{"formula": "Cl_i in a-InGaZnO4 (quench rate 3 K/ps)", "case": "Fermi level at the conduction band minimum, against ½Cl2", "xc": "r²SCAN", "remark": "a learned potential made the glass; not checked against measurements", "σ(E_f) over sites, q = -1 [eV]": 0.31}
{"formula": "O_i in a-In-Zn-O (In:Zn = 5:1)", "case": "Fermi level at the conduction band minimum, against ½O2", "xc": "HSE06 (relaxed in HSE06)", "remark": "a learned potential made the glass; not checked against measurements, and a related check on crystals missed", "σ(E_f) over sites, q = 0 [eV]": 0.21, "σ(E_f) over sites, q = -1 [eV]": 0.28, "σ(E_f) over sites, q = -2 [eV]": 0.29}
{"formula": "an O vacancy holding one H in amorphous In-Ga-Zn oxide (In:Ga:Zn = 4:1:1)", "case": "Fermi level at the conduction band minimum, against ½O2 and ½H2", "xc": "HSE06 (relaxed in HSE06)", "remark": "a learned potential made the glass; not checked against measurements", "σ(E_f) over sites, q = +1 [eV]": 0.35}
{"formula": "N on O's site in amorphous In-Ga-Zn oxide (In:Ga:Zn = 1:1:2)", "case": "Fermi level at the conduction band minimum, against ½N2 and ½O2", "xc": "HSE06 (relaxed in HSE06)", "remark": "a learned potential made the glass; not checked against measurements, and a related check on crystals missed", "σ(E_f) over sites, q = +1 [eV]": 0.52, "σ(E_f) over sites, q = 0 [eV]": 0.19, "σ(E_f) over sites, q = -1 [eV]": 0.28}
{"formula": "H_O in a-InGaO (In:Ga = 1:2)", "case": "Fermi level at the conduction band minimum, against ½O2 and ½H2", "xc": "DD-PBE0", "remark": "a learned potential made the glass; not checked against measurements; some of its traps are shallow in r2SCAN, and may ionise in a larger cell", "σ(E_f) over sites, q = -1 [eV]": 0.59}
{"formula": "F_i in amorphous In2O3", "case": "Fermi level at the conduction band minimum, against ½F2", "xc": "HISS", "remark": "a learned potential made the glass; not checked against measurements", "σ(E_f) over sites, q = -1 [eV]": 0.38}
{"formula": "interstitial Cl in amorphous In-Ga-Zn oxide (In:Ga:Zn = 1:3:6)", "case": "Fermi level at the conduction band minimum, against ½Cl2", "xc": "HSE06 (relaxed in HSE06)", "remark": "a learned potential made the glass; not checked against measurements", "σ(E_f) over sites, q = -1 [eV]": 0.26}
{"formula": "oxygen vacancy (V_O) in amorphous indium gallium zinc oxide with In:Ga:Zn = 3:2:1", "case": "Fermi level at the conduction band minimum, against ½O2", "xc": "r²SCAN", "remark": "a learned potential made the glass; not checked against measurements; some of its traps are shallow in r2SCAN, and may ionise in a larger cell", "σ(E_f) over sites, q = 0 [eV]": 0.38}
{"formula": "O vacancy holding two H in amorphous In-Ga-Zn oxide (In:Ga:Zn = 5:1:6)", "case": "Fermi level at the conduction band minimum, against ½O2 and ½H2", "xc": "HSE", "remark": "a learned potential made the glass; not checked against measurements", "σ(E_f) over sites, q = +2 [eV]": 0.53}
{"formula": "H_i in a-In-Ga-O (In:Ga = 3:1)", "case": "Fermi level at the conduction band minimum, against ½H2", "xc": "DD-PBE0", "remark": "a learned potential made the glass; not checked against measurements; some of its traps are shallow in r2SCAN, and may ionise in a larger cell", "σ(E_f) over sites, q = -1 [eV]": 0.49, "standard deviation of the formation energy over sites in charge state -1 (only hydride configurations counted for charge -1) [eV]": 0.34}
{"formula": "Cl on O's site in amorphous In-Ga-Zn oxide (In:Ga:Zn = 4:2:3)", "case": "Fermi level at the conduction band minimum, against ½Cl2 and ½O2", "xc": "HSE", "remark": "a learned potential made the glass; not checked against measurements; some of its traps are shallow in r2SCAN, and may ionise in a larger cell", "σ(E_f) over sites, q = -1 [eV]": 0.68}
{"formula": "hydrogen interstitial (H_i) in a-In-Ga-Zn-O with In:Ga:Zn = 10:1:1", "case": "Fermi level at the conduction band minimum, against ½H2", "xc": "HSE", "remark": "a learned potential made the glass; not checked against measurements", "σ(E_f) over sites, q = +1 [eV]": 0.25, "standard deviation of the formation energy over sites in charge state -1 (only hydride configurations counted for charge -1) [eV]": 0.39}